Experiment gives AlWO4 (C2/m) a density of 7.69 g/cm³ (single crystal). r2SCAN gives AlWO4 [Immm] a theoretical density of 7.65 g/cm^3, a decomposition energy ΔE_d (compound minus competing phases) of 9 meV atom⁻¹ and a cohesive energy E_c of 6.52 eV/atom.

r2SCAN gives Pb2Rh [#225] a theoretical density of 11.88 g/cm^3, a decomposition energy ΔE_d (compound minus competing phases) of 26 meV atom⁻¹, a cohesive energy E_c of 3.79 eV/atom and a density of states at the Fermi level of 0.49 per eV per atom.

r2SCAN gives Th2CsS3 [#164] a theoretical density of 6.83 g/cm^3, a decomposition energy ΔE_d (compound minus competing phases) of -16 meV atom⁻¹, a cohesive energy E_c of 5.58 eV/atom and a density of states at the Fermi level of 0.37 per eV per atom.

Measurements on TaSbO4 (stibiotantalite, Pna21) find a density of 7.583 g/cm³ (synthetic, calculated from X-ray cell). r2SCAN gives TaSbO4 [#9] a theoretical density of 7.42 g/cm^3, a decomposition energy ΔE_d (compound minus competing phases) of 5 meV atom⁻¹ and a cohesive energy E_c of 6.06 eV/atom.

r²SCAN+rVV10 predicts that Zn(OH)F (zinc hydroxide fluoride) [#62] has a theoretical density of 4.59 g/cm^3, a decomposition energy ΔE_d (compound minus competing phases) of 28 meV atom⁻¹ and a cohesive energy E_c of 3.76 eV/atom.

r²SCAN+rVV10 predicts that LiSrAlP2 [P3m1] has a theoretical density of 2.94 g/cm^3, a decomposition energy ΔE_d (compound minus competing phases) of 83 meV atom⁻¹ and a cohesive energy E_c of 3.90 eV/atom.

PBEsol gives GaPtGe [#62] a theoretical density of 10.61 g/cm^3 and a density of states at the Fermi level of 0.35 per eV per atom.

r²SCAN+rVV10 gives YTe5 [#63] a theoretical density of 6.38 g/cm^3, a decomposition energy ΔE_d (compound minus competing phases) of 56 meV atom⁻¹, a cohesive energy E_c of 3.48 eV/atom and a density of states at the Fermi level of 0.39 per eV per atom.

r2SCAN gives Mg2NaKF6 [#107] a theoretical density of 3.05 g/cm^3 and a cohesive energy E_c of 4.58 eV/atom.

r2SCAN predicts that CaIrO3-type OsNaO3 (no spin) has a theoretical density of 8.09 g/cm^3, a cohesive energy E_c of 4.88 eV/atom and a density of states at the Fermi level of 0.569 per eV per atom.

r2SCAN gives Sr2O(CO3) [Amm2] a theoretical density of 3.94 g/cm^3, a decomposition energy ΔE_d (compound minus competing phases) of 135 meV atom⁻¹ and a cohesive energy E_c of 5.70 eV/atom.

r2SCAN gives half-Heusler IrZrAs [#216] a theoretical density of 10.37 g/cm^3, a decomposition energy ΔE_d (compound minus competing phases) of -44 meV atom⁻¹ and a cohesive energy E_c of 6.29 eV/atom.

r²SCAN+rVV10 predicts that KSbF4 [#129] has a theoretical density of 3.72 g/cm^3, a decomposition energy ΔE_d (compound minus competing phases) of 304 meV atom⁻¹ and a cohesive energy E_c of 3.68 eV/atom.

r²SCAN+rVV10 predicts that IrBa2H5 [#31] has a theoretical density of 6.06 g/cm^3, a decomposition energy ΔE_d (compound minus competing phases) of 7 meV atom⁻¹ and a cohesive energy E_c of 3.62 eV/atom.

r²SCAN+rVV10 predicts that SrZnSb2 [P21/m] has a theoretical density of 5.97 g/cm^3, a decomposition energy ΔE_d (compound minus competing phases) of -13 meV atom⁻¹, a cohesive energy E_c of 3.00 eV/atom and a density of states at the Fermi level of 0.05 per eV per atom.

r²SCAN+rVV10 gives MnCl3 (manganic chloride) [#146] a theoretical density of 2.94 g/cm^3, a decomposition energy ΔE_d (compound minus competing phases) of 30 meV atom⁻¹ and a cohesive energy E_c of 3.23 eV/atom.

r2SCAN predicts that KBaSiP2 [Fmmm] has a theoretical density of 2.89 g/cm^3, a decomposition energy ΔE_d (compound minus competing phases) of 147 meV atom⁻¹ and a cohesive energy E_c of 3.58 eV/atom.

PBEsol gives SrNiZnSi2 [I-4m2] a theoretical density of 5.26 g/cm^3 and a density of states at the Fermi level of 0.39 per eV per atom.

r2SCAN gives V2PN [#194] a theoretical density of 5.53 g/cm^3, a cohesive energy E_c of 5.37 eV/atom and a density of states at the Fermi level of 0.605 per eV per atom.

PBEsol predicts that post-perovskite RhCaO3 has a theoretical density of 5.81 g/cm^3 and a density of states at the Fermi level of 0.35 per eV per atom.

r2SCAN gives Pb2RbCsF6 [#146] a theoretical density of 5.80 g/cm^3, a decomposition energy ΔE_d (compound minus competing phases) of 12 meV atom⁻¹ and a cohesive energy E_c of 3.93 eV/atom.

r2SCAN predicts that IrCaAs [#198] has a theoretical density of 7.86 g/cm^3, a decomposition energy ΔE_d (compound minus competing phases) of 34 meV atom⁻¹, a cohesive energy E_c of 4.88 eV/atom and a density of states at the Fermi level of 0.20 per eV per atom.

Experiment gives LuAgTe2 (P3m1) a density of 8.06 g/cm³ (trigonal, CuScS2 type, X-ray). r²SCAN+rVV10 gives LuAgTe2 [P3m1] a theoretical density of 7.31 g/cm^3, a decomposition energy ΔE_d (compound minus competing phases) of 39 meV atom⁻¹ and a cohesive energy E_c of 4.13 eV/atom.

r2SCAN predicts that WNbTlO6 [#46] has a theoretical density of 6.73 g/cm^3, a decomposition energy ΔE_d (compound minus competing phases) of -21 meV atom⁻¹ and a cohesive energy E_c of 6.09 eV/atom.